Formula & Space group & Case & Functional & Remark & Result \\
\hline
tantalum silicide TaSi2 & P6222 & vacancy-mediated Li diffusion, occupying the Si lattice site, associated with a missing Si atom & PBEsol on r²SCAN geometries & the same calculation in r2SCAN missed its lab check; a lower, disordered structure isn't counted & Ea for diffusion at constant cv 0.82 eV \\
scandium aluminum nitride ScAl7N8 & Cm & P-for-Sc substitution, ordered alloy, chemical potentials referenced to the elemental phases & rev-vdW-DF2 with HSE06 band edges & not checked against measurements & formation energy ΔEf with the Fermi level at the center of the bandgap 2.37 eV; stable charge state q at midgap EF 2 e \\
the reaction Ru(CH2CHCHCH2)(PhEt)* → Ru(PhEt)* + CH2CHCHCH2* on Ru(0001) precovered with 10.1 H per nm² & - & 1.59 nm² cell, PhEt: ethylbenzene & RPBE//rev-vdW-DF2 & the barrier may be far too high, as the path may not begin at the reactant's lowest pose; the search may have missed a lower arrangement of the layer; the saddle is mainly another motion than the bond's breaking & activation energy from the adsorbed reactant 1.58 eV; transition-state level on the energy profile, with the gas-phase reactant as zero 1.60 eV; transition-state destabilisation relative to the clean surface, both energies referenced to the gas (positive = less stable) 1.14 eV \\
the gas-phase reaction Al(C2H5)2Br → Al(C2H5)Br + C2H5 & - & - & PBE0-D3(BJ) & not checked against measurements & reaction enthalpy ΔrH at T = 298 K 301.5 kJ mol⁻¹; reaction entropy ΔS at T = 298 K and p = 1 bar 197 J/(mol K) \\